DFT results

We ran Stillinger-Weber (force field) on CdHg₃SSeTe₂ (Pm) and found that its Voigt–Reuss–Hill shear modulus is 18.22 GPa, its modulus of elasticity (Hill average) is 48.51 GPa, its maximum zone-centre vibrational frequency of the computational cell is 338.9 1/cm, its ΔE_mix vs. R3m Hg₃CdSe₂Te₂ and R3m Hg₃CdS₂Te₂ is 0.065 meV atom⁻¹, its Poisson's ratio (Voigt–Reuss–Hill average) is 0.331 and its aggregate compressional wave velocity VP is 3.102 km/s. We ran vdW-DF2 on HfO₄Sn (Cmmm) and found that its Voigt–Reuss–Hill shear modulus is 89.13 GPa, its modulus of elasticity (Hill average) is 228.3 GPa, its Poisson's ratio (Voigt–Reuss–Hill average) is 0.281, its aggregate compressional wave velocity VP is 6.227 km/s, its aggregate shear-wave velocity VS is 3.436 km/s and its Debye temperature ΘD from the average sound velocity is 481.8 K. We ran PET-MAD-S 1.6 (machine-learned potential) on K₂MgS₃SeZr (Pm) and found that its Voigt–Reuss–Hill shear modulus is 29.87 GPa, its modulus of elasticity (Hill average) is 74.23 GPa, its maximum zone-centre vibrational frequency of the computational cell is 319.3 1/cm, its ΔE_mix vs. P2/m K₂MgZrS₄ and P2/m K₂MgZrSe₄ is 1.224 meV atom⁻¹, its Poisson's ratio (Voigt–Reuss–Hill average) is 0.243 and its aggregate compressional wave velocity VP is 5.228 km/s. We ran HSE06 hybrid DFT on AlB2As2Sb (P3m1) and found that its Voigt–Reuss–Hill shear modulus is 74.13 GPa, its modulus of elasticity (Hill average) is 178.1 GPa, its elastic stiffness coefficient c11 is 201.6 GPa, its elastic stiffness coefficient c12 is 43.87 GPa, its elastic stiffness coefficient c13 is 40.56 GPa and its elastic stiffness coefficient c33 is 242.5 GPa.